DFT results

[revPBE] (11-20) La2Al2I surface [#194], 8.7 Å film: vacuum work function = 2.8 eV
[r2SCAN meta-GGA] TaMoSe3S, two-dimensional (2D) nanosheet (remark: doubtful): vacuum work function = 5.7 eV
[DFT (PBE)] (0001) Cu2Al3 surface [#164], 15.2 Å film: vacuum work function = 4.3 eV
[DFT (PBE)] (110) rock-salt zirconium nitride surface [#225], 16.3 Å film: vacuum work function = 2.8 eV; vs experimental value: ZrN (Fm-3m): work function 3.9 eV
[DFT (PBE)] (10-10) TiMoN2 surface [#164], 7.4 Å film: vacuum work function = 4.2 eV
[PBE+D3(BJ)] NbMoS4 [#8], two-dimensional (2D) nanosheet, 2 layers: vacuum work function = 6.0 eV
[DFT (PBEsol)] PtNiGeSi, (110) film, about 7 Å thick ({110} on the underlying tetragonal axes), with Hf for the outermost Ge: vacuum work function = 3.6 eV
[PW91] WMoSi4, (100) surface slab, about 8 Å thick ({001} on the underlying tetragonal axes), with Ge for the outermost Si: vacuum work function = 4.3 eV
[DFT (PBEsol)] (100) Sc5InN6 surface [#12], 4.8 Å film: vacuum work function = 3.5 eV
[DFT (PBEsol)] (100) Ag3Cd surface [#58], 10.0 Å film: vacuum work function = 4.5 eV
[PW91] (11-20) rhombohedral antimony surface, 8.8 Å film: vacuum work function = 4.3 eV; vs experimental value: Sb (R-3m): work function 4.7 eV
[DFT (PBEsol)] Ni3Fe, (111) surface slab, about 8 Å thick, with Pt for the outermost Ni: vacuum work function = 5.5 eV
[DFT-LDA] (110) CuGaAl surface [#216], 6.1 Å film: vacuum work function = 4.7 eV
[DFT-LDA] (010) CoFe surface [#65], 6.0 Å film: vacuum work function = 5.3 eV
[DFT (PBEsol)] (100) Ni2InSb surface [#31], 7.7 Å film: vacuum work function = 4.6 eV
[DFT-LDA] (11-20) ScGa3C3 surface [#187], 5.1 Å film: vacuum work function = 4.1 eV